DFT results

Q: What does DFT (r2SCAN) give for DyIr2Si2 (P4/nmm)?
A: The average Bader charge of Dy is 1.73 e, the average Bader charge of Ir is -2.03 e and the average Bader charge of Si is 1.16 e.

Task: estimate the r²SCAN+rVV10 result for Bi2SrTe4 (R-3m, no. 166).
Answer: number of electrons in occupied 6s states per Bi atom 2.0, bismuth 6s band centre (filled states only, valence band top at zero) -10.78 eV, number of electrons in occupied 6p states per Bi atom 2.5, number of electrons in occupied 5s states per Te atom 1.9, tellurium 5s band centre (filled states only, valence band top at zero) -10.55 eV and number of electrons in occupied 5p states per Te atom 4.6

Q: What does DFT (r2SCAN) give for Ga3Co4Cr (P4/mmm, no. 123)?
A: The volume per atom is 11.6 Å3/atom.

Q: What does hybrid DFT (HSE06) give for NpTlLi2O6 (R3, no. 146)?
A: The calculated minimum direct energy gap is 2.61 eV, the calculated E_gap with SO coupling is 2.24 eV and the calculated minimum direct band gap with spin-orbit coupling is 2.29 eV.

Task: estimate the DFT (r2SCAN) result for Zn5Cu5Y2 (Pmmm, no. 47).
Answer: reflectance at a wavelength of 450 nm 38 %, reflectance at a wavelength of 550 nm 66 %, reflectance at a wavelength of 633 nm 76 % and reflectance at a wavelength of 650 nm 77 %

Q: What does r²SCAN+U give for NpCoF6 (C2/m, no. 12)?
A: The ΔEf is -3.35 eV atom⁻¹.

Task: estimate the r²SCAN+rVV10 result for Mg2BaP2 (Fddd, no. 70).
Answer: elastic tensor component C44 4.7 GPa, elastic tensor component C55 34.9 GPa and elastic tensor component C66 28.3 GPa

Q: What does r²SCAN+U give for Cu6Y2Sr2Ba2O13 (Fmm2, no. 42)?
A: The number of electrons in occupied 2p states per O atom is 5.2 and the oxygen 2p band centre (filled states only, valence band top at zero) is -2.59 eV.

Q: What does DFT (r2SCAN) give for Sn2In6Mg (P-3m1, no. 164)?
A: The mean Mg Bader volume is 10.4 Å3, the mean In Bader volume is 27.5 Å3 and the mean Sn Bader volume is 31.2 Å3.

Q: What does DFT (r2SCAN) give for ScY3Si2 (Immm, no. 71)?
A: The plasma frequency is 2.38 eV, the rms Fermi velocity ⟨v_F²⟩^(1/2) is 3.05 ×10⁵ m/s, the electrical resistivity times electron MFP is 27.6 ×10⁻¹⁶ Ω m², the lowest Drude plasma frequency is 1.68 eV, the maximum plasma frequency is 2.72 eV and the best-axis ρλ is 21.8 ×10⁻¹⁶ Ω m².

Task: estimate the DFT (r2SCAN) result for Cu2Zn5 (C2/c).
Answer: small-sphere absorption in water over the 400–700 nm range 13 μm²/μm³ and small-sphere absorption in water over the 700–1350 nm range 2.6 μm²/μm³

Task: estimate the DFT (r2SCAN) result for RuNiLa (Imma, no. 74).
Answer: plasma frequency 3.68 eV, rms Fermi velocity ⟨v_F²⟩^(1/2) 3.61 ×10⁵ m/s, electrical resistivity times electron MFP 14.4 ×10⁻¹⁶ Ω m², lowest Drude plasma frequency 2.37 eV, maximum plasma frequency 5.29 eV and best-axis ρλ 7.77 ×10⁻¹⁶ Ω m²

Task: estimate the DFT (r2SCAN) result for AuAg2Sb (I4/mmm, no. 139).
Answer: volume per atom 19.4 Å3/atom

Task: estimate the DFT (r2SCAN) result for VCoNaSe3 (P21/m, no. 11).
Answer: average Bader charge of Na 0.87 e, average Bader charge of Co 0.51 e, average Bader charge of V 1.41 e and average Bader charge of Se -0.93 e

Q: What does DFT (r2SCAN) give for Al16Mg13 (I-43m, no. 217)?
A: The L* is 94, the redness (a*) is 0.00, the CIE b* is 0.00 and the C* is 1.

Q: What does DFT (r2SCAN) give for Pd2Si (Pnma, no. 62)?
A: The average Bader charge of Pd is -0.42 e and the average Bader charge of Si is 0.85 e.

Q: What does hybrid DFT (HSE06) give for Ba3Na3As2P (P-62m, no. 189)?
A: The calculated minimum direct energy gap is 1.42 eV and the calculated E_gap with SO coupling is 1.40 eV.

Q: What does DFT (r2SCAN) give for MnYS3 (Pnma, no. 62)?
A: The net spin moment is 0.80 μ_B/atom.

Q: What does DFT (r2SCAN) give for Ti2CO (R3m, no. 160)?
A: The calculated bandgap is 0.00 eV.

Q: What does DFT (r2SCAN) give for AlNbPd2 (P4/mmm, no. 123)?
A: The ΔEf is -0.62 eV atom⁻¹.

Task: estimate the r²SCAN+rVV10 result for HgAgCl4 (P21/c, no. 14).
Answer: volume per atom 25.4 Å3/atom

Task: estimate the r²SCAN+rVV10 result for GdPaTe4 (Imm2).
Answer: average Bader charge of Gd 1.66 e, average Bader charge of Pa 1.78 e and average Bader charge of Te -0.86 e

Task: estimate the DFT (r2SCAN) result for ScTaAl2 (P4/mmm).
Answer: K0 117 GPa

Task: estimate the hybrid DFT (HSE06) result for Hg·NH3 (Aem2, no. 39).
Answer: calculated bandgap 0.00 eV

Q: What does DFT (r2SCAN) give for Nb5FeRu10B4 (P4/m)?
A: The ΔEf is -0.49 eV atom⁻¹.

Q: What does DFT (r2SCAN) give for MgNi2Zn2 (P4/mbm)?
A: The (ρλ)_max (worst transport axis) is 14.9 ×10⁻¹⁶ Ω m².

Q: What does DFT (r2SCAN) give for RuYBN (P4/nmm, no. 129)?
A: The density of electronic states at εF is 0.34 per eV per atom.

Q: What does r²SCAN shifted to the HSE06 gap give for Mo2BiAgO8 (I-4, no. 82)?
A: The ordinary-ray index of refraction at a wavelength of 589 nm is 2.48 and the index of refraction along c at a wavelength of 589 nm is 2.35.

Q: What does r²SCAN+U give for RuCoSrO5 (C2/c, no. 15)?
A: The EFG Vzz (Sr) is 11.5 ×10²¹ V/m², the ηQ(Sr) is 0.11, the abs(CQ) for Sr is 84.9 MHz, the position of the highest-frequency peak in the strontium NQR spectrum is 14.1 MHz, the EFG Vzz (Co) is -13.0 ×10²¹ V/m² and the ηQ(Co) is 0.68.

Task: estimate the r²SCAN+rVV10 shifted to the HSE06 gap result for Ga2SrTe4 (Cccm, no. 66).
Answer: calculated energy difference ΔE (absorption onset minus band gap) 1.24 eV, threshold energy for direct absorption of 10 per micrometer 2.56 eV, 589 nm absorption coefficient due to k-conserving transitions 0.21 per μm and theoretical maximum power conversion efficiency of a 0.5 μm thick solar cell from direct absorption 7.2 %

Task: estimate the DFT (r2SCAN) result for LaNbN2 (Pnma).
Answer: mean La Bader volume 18.4 Å3, mean Nb Bader volume 12.7 Å3 and mean N Bader volume 12.7 Å3

Q: What does DFT (r2SCAN) give for RhMg2Ca8 (C2/m, no. 12)?
A: The Im ε_inter at ħω = 3 eV is 3.8 and the Im ε_inter at ħω = 5 eV is 2.7.